compound  space group  system  functional  remark  result
TiBeSi  Pnma, orthorhombic  -  DFT (r2SCAN)  -  calculated density 3.83 g cm⁻³; energy above the convex hull of competing phases -37 meV/atom; crystal binding energy relative to isolated atoms 4.97 eV atom⁻¹; total DOS at the Fermi energy 0.28 per eV per atom
BeGaAl2GeN5  C222_1, orthorhombic  -  DFT (r2SCAN)  -  volume 10.1 A^3/atom
RbHf12B16Bi7  P3m1, trigonal  -  r2SCAN+rVV10  the magnetic order is undecided  magnetic moment 0.03 μB per atom
Sc4Ir7As6  Im-3m  (211) surface  DFT (r2SCAN)  -  work function φ 3.97 eV
KBa2PCl2  P63/mmc  (0001) surface  r2SCAN+rVV10  -  ionisation energy I at the semilocal level 1.09 eV; electron affinity Eea calculated with a semilocal XC functional -0.47 eV
Si6B15N14  P-3, trigonal  -  DFT (r2SCAN)  -  volume 12.4 A^3/atom
Y2Se3  C2/m  (131) surface  the study of adsorption in HSE06+D4 (starting from r2SCAN's structures)  -  ΔE_ads of S (HSE06-D4) -0.38 eV
Ba8O(O2)7  I4mm  -  DD-RSH-CAM with spin-orbit coupling  -  calculated band gap 5.61 eV